First-principles data

At the r²SCAN level, Ti8O13 (R-3, no. 148) shows a formation energy from the elements of -3.2 eV atom⁻¹. According to r²SCAN, GaCr5Se8 (C2/m, no. 12) has a formation energy from the elements of -0.7 eV atom⁻¹.